Computed values

PBE gives Ge5C3 (space group Amm2) (at 10 GPa) a lattice constant a of 3.221 Å, a lattice constant b of 6.896 Å, a lattice constant c of 10.14 Å, a density of 5.885 g/cm³, a mean distance to the nearest neighbour of 1.937 Å and a shortest distance from Ge to its first shell of neighbours of 1.956 Å.